tetragonal CoNiAl<sub>2</sub> in #123, (100) plane strained biaxially by +2.4%, remaining dimensions unchanged
functional: LAK
mean density of states in a window of roughly ±0.2 eV centred on E<sub>F</sub>: 0.538 states/eV per atom
avg. Fermi velocity v<sub>F</sub>: 3.850 10⁵ m/s

tetragonal Li<sub>4</sub>BiH<sub>4</sub> in #87
functional: GGA-PBEsol
mean density of states in a window of roughly ±0.2 eV centred on E<sub>F</sub>: 0.200 states/eV per atom